{"compound": "gas-phase abstraction MoHCp(CO)3 + NH2 → MoCp(CO)3 + NH3", "method": "PW6B95-D3(BJ)//ωB97X-D3(BJ)", "remark": "the same calculation in ωB97M-V missed its lab check on transition metals' reaction enthalpies", "reaction enthalpy at 298 K [kJ/mol]": -162.9}